DFT results

Crystal	Space group	System	Theory	Remark	Result	experiment
LaMoN3	P21/m	-2% biaxial strain in the (001) plane	PBEsol	-	volume 16.3 Å^3/atom	-
CdScPdNi	P42/mmc	-	PBEsol	-	density of states N(E) averaged over approximately EF ± 0.4 eV 0.614 states/eV per atom; configurational energy (F-43m ordering taken as zero) 59.66 meV per atom	-
Ta3VC4	Pm-3m	-	PET-MAD-S 1.6 (machine-learned potential)	-	G_VRH 152.7 GPa; Young's modulus E in the Hill approximation 381.6 GPa; C11 609.0 GPa; C12 76.97 GPa; C44 103.4 GPa; νH 0.250	-
BaSrScFeO6	F-43m	on the lattice of BaSrScTiO6	HSE06	-	νH 0.264; longitudinal acoustic velocity (polycrystalline average) 6.088 km s⁻¹; polycrystalline transverse sound velocity 3.446 km s⁻¹; Debye temperature ΘD from the average sound velocity 483.4 K	-
Sb2AsTe	C2/m	+1.5% shear strain between [010] and [100]	PBEsol	-	density of states N(E) averaged over approximately EF ± 0.4 eV 0.556 states/eV per atom; strain-induced change in total energy 0.535 meV per atom; σ_shear 0.360 GPa	-
Nb3Ir2	P4/mmm	-	PET-OMAD-S (machine-learned potential)	-	G_VRH 58.49 GPa; Young's modulus E in the Hill approximation 161.2 GPa; C11 356.3 GPa; C12 102.7 GPa; C13 183.3 GPa; C33 349.9 GPa	-
WCoRu3	Cm	-	PET-OMAD-S (machine-learned potential)	-	volume 13.2 Å^3/atom	-
CuInSnTe4	I-4	-	HSE06	-	formation enthalpy -0.32 eV atom⁻¹	-
Nb4W2RhCu	R-3m	-	HSE06	-	theoretical electronic band gap 0.00 eV	-
PbSnMgSe3	Imm2	-	HSE06	doubtful: it includes the strain energy of another functional's geometry	formation enthalpy -0.76 eV atom⁻¹	-
CaRhFeGe2	I-4m2	-	PBEsol	-	formation enthalpy -0.57 eV atom⁻¹	-
Mo5Ag3Ni2	Cm	at 10 GPa	HSE06	-	volume 14.3 Å^3/atom	-
Nb2WReS8	Pmm2	-	rVV10	-	theoretical electronic band gap 0.00 eV	-
In3GaO	Pm-3m	on the lattice of Y3GaO	MACE-MPA-0 (machine-learned potential)	-	longitudinal acoustic velocity (polycrystalline average) 2.550 km s⁻¹; polycrystalline transverse sound velocity 1.127 km s⁻¹; Debye temperature ΘD from the average sound velocity 137.4 K	-
Nb3Ru4In	R-3m	+1.5% biaxial strain in the (0001) plane	r2SCAN	-	density of states N(E) averaged over approximately EF ± 0.2 eV 1.074 states/eV per atom; strain-induced change in total energy 8.030 meV per atom; average in-plane stress (tensile positive) 5.119 GPa	-
anti-CdI2-type dititanium oxide	-	-	r2SCAN	-	cell parameter a 2.957 angstrom; c-axis length 4.820 angstrom; density 5.083 g/cc; mean NN distance 2.145 angstrom	a = 2.96 Å (anti-CdI2 type, 298 K), density 5 g/cm³ (hexagonal, X-ray density)
iodine	I4/mmm	at 2 GPa	HSE06+D3(BJ)	-	density of states N(E) averaged over approximately EF ± 0.2 eV 0.356 states/eV per atom; mean magnitude of the group velocity on the Fermi surface 16.61 10⁵ m/s	-
HNiS2	Pmn21	on the lattice of HRhS2	HSE06+D3(BJ)	-	theoretical electronic band gap 0.00 eV	-
NbGe2	I4/mmm	+1.5% biaxial strain in the (001) plane	HSE06	-	volume 16.5 Å^3/atom	-
Ti3WCo2Ge3	Amm2	-	AM05	-	density of states N(E) averaged over approximately EF ± 0.2 eV 0.619 states/eV per atom	-
Ba2NiPtRu2Ge4	P-4m2	+2.25% biaxial strain in the (001) plane	HSE06	-	density of states N(E) averaged over approximately EF ± 0.2 eV 0.240 states/eV per atom	-
C54 titanium digermanide	Fddd	+3% uniaxial strain along [100], other dimensions held	LDA	-	density of states N(E) averaged over approximately EF ± 0.2 eV 0.376 states/eV per atom	-
Cu9In2Ge	I4/mmm	I4/mmm order with 56% unlike pairs	r2SCAN	-	volume 13.3 Å^3/atom	-
Sc2HfNiCu2Al3	Amm2	-	r2SCAN	-	cell parameter a 3.660 angstrom; b lattice parameter 11.74 angstrom; c-axis length 6.752 angstrom; density 6.123 g/cc; mean NN distance 2.584 angstrom; shortest bond length from Ni to its first coordination sphere 2.450 angstrom	-